DFT results

Compound & Symmetry & Case & Method & Average DOS within approximately ±0.4 eV of the Fermi level [states/eV per atom] & Spin polarization ratio near the Fermi energy [%] & Largest single-site spin moment (m$_{max}$) [Bohr magnetons] \\
\hline
AlCr$_3$N$_2$ & P6$_3$/mmc & lattice parameters set to Ti$_3$AlN$_2$ values & LDA & 1.041 & 38.45 & 2.218 \\